Zn in place of one Al atom 2.1 Å below the Al/Co-terminated CoAl(110) surface was studied in r2SCAN+rVV10 on rescaled rev-vdW-DF2 geometries (remark: the same calculation in rev-vdW-DF2 missed its lab check on pure metals; the slab may have a lower magnetic state; run without spin, though it may be magnetic), where its E_f(Zn_Al) with respect to solid Zn and Al equals 1.37 eV and its impurity segregation energy, E(this site) − E(same site type 4.1 Å deep) equals 0.09 eV.

P in place of one Co atom in the top plane of the ferromagnetic Co(0001) surface was studied in r2SCAN+rVV10 on rescaled rev-vdW-DF2 geometries (remark: the same calculation in rev-vdW-DF2 missed its lab check on pure metals), where its substitution energy ΔE_sub (P source: PH3 gas minus 3/2 H2, Co sink: bulk ferromagnetic Co) equals -1.81 eV and its impurity segregation energy, E(this site) − E(same site type 4.0 Å deep) equals -1.20 eV.

one Ti atom filling a single Mo vacancy 5.0 Å beneath the Si-terminated (112) facet of tetragonal-phase MoSi2 was studied in RPBE on rescaled rev-vdW-DF2 geometries (remark: the same calculation in rev-vdW-DF2 missed its lab check on pure metals), where its E_f(Ti_Mo) with respect to solid Ti and Mo equals 0.47 eV.

a substitutional Hf impurity at a lattice site 4.4 Å beneath the (111) surface of Ir was studied in rev-vdW-DF2 (remark: this method missed its lab check on pure metals), where its E_f(Hf_Ir) with respect to solid Hf and Ir equals -2.48 eV.

Within BEEF-vdW on rescaled rev-vdW-DF2 geometries, Pt in place of one Si atom 3.3 Å below the Ni/Si-terminated NiSi(010) surface (axes b < a < c) (remark: the same calculation in rev-vdW-DF2 missed its lab check on pure metals) is found to have an E_f(Pt_Si) with respect to solid Pt and Si of 0.80 eV and an impurity segregation energy, E(this site) − E(same site type 5.0 Å deep) of -0.61 eV.

Within rev-vdW-DF2, Cl in place of one Al atom 4.7 Å below the Al-terminated θ-CuAl2(001) surface (remark: this method missed its lab check on pure metals) is found to have a reaction energy for substituting Cl for Al, consuming HCl(g) and yielding ½ H2(g) and Al(s) of 1.60 eV.

a single O-for-Si substitution 0.5 Å deep in the Si/Ti-terminated C54-TiSi2(131) slab (c > b > a cell setting, O does not stay on the site when relaxed) was studied in BEEF-vdW on rescaled rev-vdW-DF2 geometries (remark: the same calculation in rev-vdW-DF2 missed its lab check on pure metals), where its reaction energy for substituting O for Si, consuming H2O(g) and releasing H2(g) and Si(s) equals -0.14 eV and its impurity segregation energy, E(this site) − E(same site type 4.6 Å deep) equals -2.12 eV.

Within r2SCAN+rVV10 on rescaled rev-vdW-DF2 geometries, a substitutional C impurity at a lattice site 4.4 Å beneath the (110) surface of W (off-site relaxation of C) (remark: the same calculation in rev-vdW-DF2 missed its lab check on pure metals) is found to have a formation energy of substitutional C at the W site with respect to CH4(g) − 2 H2(g) and W(s) of 4.72 eV.

Within RPBE on r2SCAN geometries, Hf at an Ta site in a-Ta2N (site-averaged) (remark: not checked against measurements; a learned potential made the glass) is found to have a substitution energy relative to bulk Hf and bulk Ta of -0.48 eV.

Cu_Si in ScSi(010) (Sc-terminated, site depth 2.1 Å) (axes c < a < b) was studied in r2SCAN+rVV10 on rescaled rev-vdW-DF2 geometries (remark: the same calculation in rev-vdW-DF2 missed its lab check on pure metals; run without spin, though it may be magnetic), where its E_f(Cu_Si) with respect to solid Cu and Si equals 1.06 eV.

Within rev-vdW-DF2, C substituting for one Mo atom 4.0 Å beneath the stepped Mo(321) surface (off-site relaxation of C) (remark: this method missed its lab check on pure metals) is found to have a formation energy of substitutional C at the Mo site with respect to CH4(g) − 2 H2(g) and Mo(s) of 3.65 eV.

Within r2SCAN+rVV10 on rescaled rev-vdW-DF2 geometries, one In atom filling a single Co vacancy 3.0 Å beneath the Co/Si-terminated (100) facet of CoSi (remark: the same calculation in rev-vdW-DF2 missed its lab check on pure metals; the slab may have a lower magnetic state; the clean slab may be magnetic; metastable, as a structure with a displaced host atom lies over 1 eV lower) is found to have a substitution energy ΔE_sub (In source: InH3 gas minus 3/2 H2, Co sink: bulk ferromagnetic Co) of 1.65 eV.

Within RPBE on rescaled rev-vdW-DF2 geometries, one Ni atom filling a single Co vacancy 1.9 Å beneath the Co/Si-terminated (110) facet of CoSi2 (remark: the same calculation in rev-vdW-DF2 missed its lab check on pure metals) is found to have a substitution energy (Ni taken from ferromagnetic solid Ni, Co returned to ferromagnetic solid Co) of 0.01 eV and an impurity segregation energy, E(this site) − E(same site type 3.8 Å deep) of -0.04 eV.

Within RPBE on rescaled rev-vdW-DF2 geometries, tantalum replacing one aluminum atom in the outermost layer of the (111) surface of Al3Sc terminated by aluminum and scandium (remark: the same calculation in rev-vdW-DF2 missed its lab check on pure metals) is found to have an E_f(Ta_Al) with respect to solid Ta and Al of 1.82 eV and an impurity segregation energy, E(this site) − E(same site type 4.9 Å deep) of 0.51 eV.

Within RPBE on rescaled rev-vdW-DF2 geometries, Mg in place of one Nb atom 4.1 Å below the Si-terminated NbSi2(10-12) surface (remark: the same calculation in rev-vdW-DF2 missed its lab check on pure metals) is found to have an E_f(Mg_Nb) with respect to solid Mg and Nb of 2.87 eV.

Within rev-vdW-DF2, a substitutional Al impurity at a lattice site 1.2 Å beneath the (110) surface of Cu (remark: this method missed its lab check on pure metals) is found to have an E_f(Al_Cu) with respect to solid Al and Cu of -0.74 eV and an impurity segregation energy, E(this site) − E(same site type 3.7 Å deep) of -0.07 eV.